DFT results

At the DFT (r2SCAN) level, TaMoN [P4/nmm] shows a reflectivity (450 nm) of 45 %, a reflectivity (550 nm) of 55 %, a reflectivity (633 nm) of 61 % and a reflectivity (650 nm) of 62 %.

At the DFT (r2SCAN) level, CaCu$_2$SnS$_4$ [I$\bar{4}$2m] shows an E$_{form}$ of -0.9 eV atom⁻¹.